{"compound": "B1 Cu5 O3 Se1", "space_group": "P1", "method": "r²SCAN+rVV10", "ΔHf [eV/atom]": -0.86}
{"compound": "(100)-oriented C4 Cr1 Nb4 surface", "space_group": "I4/m", "system": "spin-restricted", "method": "GGA-PBEsol", "workfunction [eV]": 3.74}
{"compound": "As2 Co1 Ta1", "space_group": "P6_3/mmc", "method": "r²SCAN+rVV10", "ρ_calc [g/cc]": 10.57, "atomization energy per atom [eV/atom]": 5.27, "Fermi-level density of states [per eV per atom]": 0.428}
{"compound": "BiGaO3", "space_group": "Cmcm", "method": "DD-r²SCANH with spin-orbit coupling", "bandgap difference (lowest direct − fundamental, DD-r2SCANH) [eV]": 0.47}
{"compound": "Cu1 Fe1 Kr1 Ni1 S4", "space_group": "P-1", "method": "r²SCAN+rVV10", "average volume per atom [Å³ per atom]": 20.1}
{"compound": "Mg1 Si5", "space_group": "Cmcm", "method": "GGA-PBEsol", "net magnetic moment μ [μ_B/atom]": 0.00}
{"compound": "Ge2 O6 Tc1", "space_group": "P-31m", "method": "r²SCAN", "net magnetic moment μ [μ_B/atom]": 0.00}
{"compound": "F1 Mn1 O4 S1", "space_group": "C2/c", "method": "r²SCAN+U", "calculated Eg [eV]": 1.18}